DFT results

According to HSE06 on r²SCAN geometries, an O atom (bonded to 2 In and 2 Zn; 3.52 Å from the defect) at interstitial H (charge +1; as a hydroxyl; nearest metals In at 2.8 Å, In at 2.8 Å, Ga at 2.8 Å, In at 2.9 Å and Ga at 2.9 Å) in amorphous InGaZnO4 of low density (4.75 g/cm³) (remark: such values missed their lab check; a learned potential made the glass) has a quadrupole coupling C_Q of ¹⁷O of -2.94 MHz.